First-principles data

Compound & Symmetry & System & Method & Remark & Result \\
\hline
the gas-phase reaction YBr → Y + Br & - & - & ωB97M(2)//PBE0-D3(BJ) & not checked against measurements & reaction enthalpy for bond cleavage at 298 K 444.9 kJ mol⁻¹ \\
dissociative ionization of gaseous TaF(OH) to TaF⁺ + OH + 2e⁻ by electron impact & - & - & r2SCAN-D4//ωB97X-D3(BJ) & not checked against measurements; a ground state's spin is unsure & 0 K thermochemical limit for the reaction 13.14 eV \\
Mo(110), with half a layer of O in threefold hollows (2×1) & - & C atom (in C8H8O2Ru; bonded to 2 H and 2 C; one of 2 alike) of reacted tricarbonyl(1,3-cyclohexadiene)ruthenium (split into C8H8O2Ru (on Mo and O) and CO (on Mo)), coverage 0.89 per nm² & RPBE ΔSCF on r2SCAN+rVV10 geometries & its lab check passed, but had no case like this; other products may be lower & C 1s BE (vs. E$_F$, one-point calibration to experiment) 284.40 eV \\
hydroxylated monoclinic HfO2(-111), with 2.3 terminal OH and 2.3 bridging OH per nm² & - & Hf atom (in C9H17HfN2O3; bonded to 2 N and 3 C, and to 2 O of the surface) of the adsorbed product of the step O-Hf(C5H5)(NMe2)2* + O3 → O-Hf(NMe2)2(C5H5O3)* (earlier: HfCp(NMe2)3 binds at O-H and loses NMe2 as HNMe2), coverage 0.76 per nm² & PBEsol ΔSCF on r2SCAN+rVV10 geometries & not checked against measurements; the product may have lower forms; less sure for a transition metal in a compound & hafnium 4f7/2 binding energy minus that of hafnium bonded to 3 nitrogen and 5 carbon atoms in gaseous HfCp(NMe2)3 0.28 eV \\
GeSc & Cmcm, orthorhombic & single-crystalline, (010) top surface, in-plane current with I ⟂ [001], specularity parameter p = 0 at all surfaces & r2SCAN + a Boltzmann size-effect model & not checked against measurements; its bulk resistivity comes from a calculation that missed its lab check & ρ$_{film}$ (5 nm, 295 K) 102 μΩ-cm; ρ$_{film}$ (10 nm, 295 K) 84.2 μΩ-cm; ρ$_{film}$ (20 nm, 295 K) 74.1 μΩ-cm \\
freestanding (01$\bar{1}$2)-oriented α-Al$_2$O$_3$ (corundum structure, R$\bar{3}$c) film 8 cation layers thick & - & planes indexed using lattice constants 4.8, 4.8, 13.0 Å, after adsorption of 1 HF on each face of the 24 Å² cell & one-shot HSE06 on r2SCAN+rVV10 orbitals and geometries & not checked against measurements; sensitive to the arrangement of H; the k-mesh can miss a band edge & electron affinity from the bulk CBM, averaged over both surfaces 1.37 eV \\
(101)-oriented SiO$_2$ in the alpha-cristobalite phase with 4.9 surface F atoms per nm² & - & etch step (*O)3SiF + HF(g) + H2O(g) → (*O)2SiF2 + *OH + H2O(g) (HF breaking the Si-O back bond, with H2O as the proton's relay), 1.63 nm² surface cell & transition-state theory on HSE06-D3(BJ)//r2SCAN+rVV10 & r2SCAN+rVV10 missed its lab check on barriers; a lower path may exist & log10 of the rate constant in s⁻¹ for reaction from the adsorbed state at 25 °C -5.6; log10 of the rate constant in s⁻¹ for reaction from the adsorbed state at 250 °C 1.5; log10 of the rate constant in s⁻¹ for reaction from the adsorbed state at 600 °C 5.1 \\
amorphous In-Ga-Zn oxide (In:Ga:Zn = 4:2:3) & - & O vacancy (charge +1; the missing O was bonded to 3 In; nearest metals In at 1.9 Å, In at 2.2 Å, In at 2.3 Å, Ga at 3.0 Å and Zn at 3.1 Å) & HSE & not checked against measurements; a learned potential made the glass; it may ionize in a larger cell & energy relative to the average of the two neighboring charge states (positive if this form is never stable) 0.28 eV \\